orthorhombic CaRhSb in Pnma, No. 62, compare: mixture
functional: DFT (LDA)
LDA equilibrium volume: 20.47 A^3/atom
formation energy in the local density approximation: -0.869 eV atom⁻¹